Calculated properties

| compound | symmetry | case | functional | remark | result |
|---|---|---|---|---|---|
| disilazane adsorbed on hydroxylated α-Al2O3(0001), with 15.3 bridging OH per nm² | - | coverage 0.73 × 10¹⁴ cm⁻², molecular state | r2SCAN+rVV10 | not checked against measurements | energy of adsorption, negative when adsorption is favorable -0.78 eV |
| cubic germanium (Ge) | Fd-3m, cubic | under uniaxial tension along [221], all other stress components relaxed | r²SCAN | - | transverse strain ε_[1-10] under an applied tensile strain of 1% -0.1 %; transverse strain ε_[1-10] under an applied tensile strain of 2.5% -0.1 %; transverse strain ε_[1-10] under an applied tensile strain of 5% -0.2 %; transverse strain ε_[1-10] under an applied tensile strain of 7.5% -0.3 %; transverse strain ε_[1-10] under an applied tensile strain of 10% -0.2 %; transverse strain ε_[1-10] under an applied tensile strain of 12.5% -0.3 % |